Simulation summary

With r2SCAN with HSE06 band edges, we obtain for Mg on La's site in hexagonal La2O3 (space group P-3m1) (in the growth that favours it most, with chemical potentials relative to the elements of -4.85 eV for Mg and -7.53 eV for La) (remark: not checked against measurements) a formation energy at the VBM for charge state +1 of 0.88 eV, a formation energy at the VBM for charge state -1 of 3.27 eV and a midgap formation energy of 0.63 eV.
Calculations on aluminum at an interstitial site in BiSbTe3 (space group #10) (ordered alloy, at the chemical-potential limit that minimizes the defect formation energy, μ_Al = -1.02 eV referenced to the element) with r2SCAN+rVV10 with HSE06 band edges (remark: an unsure finite-size correction; a lower state may be missing; not checked against measurements) yield a formation energy at the VBM for charge state +3 of 0.23 eV, a formation energy at the VBM for charge state +1 of 0.88 eV and a midgap formation energy of 1.14 eV.
With r2SCAN with HSE06 band edges, we obtain for Ru on Zn's site in zinc-blende ZnS (space group F-43m) (in the growth that favours it most, with chemical potentials relative to the elements of 0 eV for Ru and -0.91 eV for Zn) (remark: not checked against measurements) a formation energy at the VBM for charge state +2 of 0.34 eV, a formation energy at the VBM for charge state +1 of 1.02 eV, a formation energy at the VBM for charge state 0 of 2.49 eV, a formation energy at the VBM for charge state -1 of 4.69 eV, a formation energy at the VBM for charge state -2 of 8.56 eV and a midgap formation energy of 2.49 eV.
Calculations on iron replacing aluminum in ordered AlSb0.125As0.875 (space group #216) (ordered alloy, 16e Wyckoff site, As3Sb1 coordination, average bond length 2.49 Å, defect-favouring growth limit, μ_Fe = -0.07 eV and μ_Al = -0.54 eV referenced to the pure elements) with r2SCAN with HSE06 band edges (remark: not checked against measurements) yield a formation energy at the VBM for charge state 0 of 1.41 eV, a formation energy at the VBM for charge state -1 of 2.57 eV, a formation energy at the VBM for charge state -2 of 4.77 eV and a midgap formation energy of 1.41 eV.
With HSE06 hybrid DFT, we obtain for molybdenum replacing zirconium in tetragonal ZrO2 (each chemical potential set to the energy per atom of the pure element) (remark: a hybrid suits this metal reservoir poorly; not checked against measurements) a formation energy at the VBM for charge state +2 of -0.13 eV.
With r2SCAN with HSE06 band edges, we obtain for boron replacing oxygen in rutile GeO2 (space group #136) (best-case growth conditions for incorporation, μ_B = -2.26 eV and μ_O = -2.73 eV with the elemental standard states as zero) (remark: not checked against measurements) a formation energy at the VBM for charge state +3 of -2.72 eV, a formation energy at the VBM for charge state +2 of 0.42 eV and a midgap formation energy of 2.91 eV.
With r2SCAN+rVV10 with HSE06 band edges, we obtain for nitrogen replacing selenium in orthorhombic Sb2Se3 (at the 4c position, 3 × Sb at ⟨d⟩ = 2.87 Å, under the growth limit most favourable to the dopant (Δμ_N = -1.03 eV, Δμ_Se = -0.48 eV, zero = pure element)) (remark: not checked against measurements) a formation energy at the VBM for charge state +4 of 2.18 eV, a formation energy at the VBM for charge state +3 of 2.39 eV, a formation energy at the VBM for charge state +2 of 2.66 eV, a formation energy at the VBM for charge state +1 of 2.62 eV, a formation energy at the VBM for charge state -1 of 3.27 eV and a midgap formation energy of 2.56 eV.
With r2SCAN with HSE06 band edges, we obtain for lead replacing aluminum in ordered In0.5Al0.5P (space group #115) (best-case growth conditions for incorporation, μ_Pb = -0.04 eV and μ_Al = -1.44 eV with the elemental standard states as zero) (remark: not checked against measurements) a formation energy at the VBM for charge state +1 of -0.20 eV, a formation energy at the VBM for charge state 0 of 1.18 eV, a formation energy at the VBM for charge state -1 of 2.99 eV and a midgap formation energy of 0.93 eV.
With r2SCAN with HSE06 band edges, we obtain for lead replacing calcium in α-CaF2 (best-case growth conditions for incorporation, μ_Pb = 0 eV and μ_Ca = -5.04 eV with the elemental standard states as zero) (remark: not checked against measurements) a formation energy at the VBM for charge state +2 of -4.93 eV, a formation energy at the VBM for charge state +1 of -2.37 eV, a formation energy at the VBM for charge state 0 of 0.31 eV, a formation energy at the VBM for charge state -1 of 8.97 eV, a formation energy at the VBM for charge state -2 of 17.12 eV and a midgap formation energy of 0.31 eV.
With r2SCAN with HSE06 band edges, we obtain for selenium replacing phosphorus in zincblende AlP (best-case growth conditions for incorporation, μ_Se = -1.68 eV and μ_P = -1.49 eV with the elemental standard states as zero) (remark: not checked against measurements) a formation energy at the VBM for charge state +1 of -1.40 eV and a midgap formation energy of -0.26 eV.
Calculations on phosphorus at an interstitial site in wurtzite GaN (dopant-favourable growth limit, μ_P − μ_P(elemental) = -0.78 eV) with r2SCAN with HSE06 band edges (remark: a lower state may be missing; not checked against measurements) yield a formation energy at the VBM for charge state +2 of 4.35 eV.
Calculations on potassium at an interstitial site in rhombohedral YOF (dopant-favourable growth limit, μ_K − μ_K(elemental) = 0 eV) with r2SCAN with HSE06 band edges (remark: a lower state may be missing; not converged with the cell's size; not checked against measurements) yield a formation energy at the VBM for charge state +1 of -1.04 eV and a midgap formation energy of 2.28 eV.
With r2SCAN with HSE06 band edges, we obtain for cobalt replacing aluminum in Al7BN8 (space group #8) (chemically ordered alloy, 4b position with a first shell of 4 N at a mean radius of 1.90 Å, growth most favourable to this defect, μ − μ_element = 0 eV for Co and -2.23 eV for Al) (remark: the host itself is unstable; the chemical potentials are unsure; an unsure finite-size correction; not checked against measurements) a formation energy at the VBM for charge state +3 of -0.61 eV, a formation energy at the VBM for charge state -3 of 14.36 eV and a formation energy at the VBM for charge state -4 of 20.20 eV.
Calculations on calcium replacing yttrium in YAG (Y3Al5O12) (best-case growth conditions for incorporation, μ_Ca = -5.38 eV and μ_Y = -8.23 eV with the elemental standard states as zero) with r2SCAN with HSE06 band edges (remark: not checked against measurements) yield a formation energy at the VBM for charge state +1 of 1.40 eV, a formation energy at the VBM for charge state -1 of 2.74 eV and a midgap formation energy of -0.38 eV.
Calculations on vanadium replacing bismuth in rhombohedral Bi2Te3 (best-case growth conditions for incorporation, μ_V = -0.91 eV and μ_Bi = -0.11 eV with the elemental standard states as zero) with r2SCAN+rVV10 with HSE06 band edges (remark: the defect may not keep this charge in a larger cell; not checked against measurements) yield a formation energy at the VBM for charge state +1 of 0.88 eV.
With r2SCAN with HSE06 band edges + a polaron self-interaction correction, we obtain for bismuth replacing zinc in ordered ZnSe0.25S0.75 (space group #215) (alloy with ordered site occupancies, growth conditions best suited to forming the defect, μ_Bi − μ_Bi(elemental) = 0 eV, μ_Zn − μ_Zn(elemental) = -0.99 eV) (remark: not converged with the cell's size; not checked against measurements) a formation energy at the VBM for charge state 0 of 2.23 eV.
Calculations on Bi on S's site in stibnite Sb2S3 (space group Pnma) (on the 4c site with 3 Sb neighbours at a mean 2.75 Å, in the growth that favours it most, with chemical potentials relative to the elements of -0.34 eV for Bi and -0.53 eV for S) with r2SCAN+rVV10 with HSE06 band edges (remark: a lower state may be missing; not checked against measurements) yield a formation energy at the VBM for charge state +1 of 0.39 eV, a formation energy at the VBM for charge state 0 of 1.59 eV and a midgap formation energy of 1.30 eV.
With r2SCAN with HSE06 band edges, we obtain for cadmium replacing magnesium in rutile MgF2 (best-case growth conditions for incorporation, μ_Cd = -5.32 eV and μ_Mg = -9.34 eV with the elemental standard states as zero) (remark: not checked against measurements) a formation energy at the VBM for charge state 0 of 0.55 eV, a formation energy at the VBM for charge state -1 of 9.34 eV and a formation energy at the VBM for charge state -2 of 18.10 eV.
Calculations on iron replacing lithium in ferroelectric LiNbO3 (best-case growth conditions for incorporation, μ_Fe = 0 eV and μ_Li = -2.33 eV with the elemental standard states as zero) with r2SCAN with HSE06 band edges (remark: the defect may not keep this charge in a larger cell; not checked against measurements) yield a formation energy at the VBM for charge state -3 of 15.61 eV.
Calculations on carbon replacing zinc in zincblende ZnSe (best-case growth conditions for incorporation, μ_C = 0 eV and μ_Zn = -1.7 eV with the elemental standard states as zero) with r2SCAN with HSE06 band edges (remark: not checked against measurements) yield a formation energy at the VBM for charge state -1 of 6.27 eV and a formation energy at the VBM for charge state -2 of 8.51 eV.
With r2SCAN+rVV10 with HSE06 band edges, we obtain for iridium replacing germanium in ordered GeSe0.25S0.75 (space group #2) (ordered alloy, 2i site, 2 S + 1 Se nearest neighbours at a mean 2.48 Å, under the growth conditions most favourable to the defect, Δμ_Ir = -1.48 eV, Δμ_Ge = 0 eV) (remark: not checked against measurements) a formation energy at the VBM for charge state +1 of 1.82 eV, a formation energy at the VBM for charge state 0 of 2.43 eV, a formation energy at the VBM for charge state -1 of 3.18 eV, a formation energy at the VBM for charge state -2 of 4.30 eV, a formation energy at the VBM for charge state -3 of 5.51 eV and a midgap formation energy of 2.37 eV.
Calculations on interstitial Pt in HfSiO4 (space group I41/amd) (in the growth that favours it most, with chemical potentials relative to the elements of 0 eV for Pt) with r2SCAN with HSE06 band edges (remark: a lower state may be missing; not checked against measurements) yield a formation energy at the VBM for charge state -4 of 29.74 eV and a midgap formation energy of 6.59 eV.
Calculations on interstitial Fe in rhombohedral Bi2Se3 (space group R-3m) (in the growth that favours it most, with chemical potentials relative to the elements of -0.05 eV for Fe) with r2SCAN+rVV10 with HSE06 band edges (remark: a lower state may be missing; not checked against measurements) yield a formation energy at the VBM for charge state +3 of -0.80 eV, a formation energy at the VBM for charge state +2 of -0.38 eV and a midgap formation energy of 0.42 eV.
With r2SCAN+rVV10 with HSE06 band edges, we obtain for interstitial Ag in Al4Sb3As (space group P-43m) (an ordered alloy, in the growth that favours it most, with chemical potentials relative to the elements of 0 eV for Ag) (remark: a lower state may be missing; the defect may not keep this charge in a larger cell; not checked against measurements) a formation energy at the VBM for charge state +2 of 1.08 eV.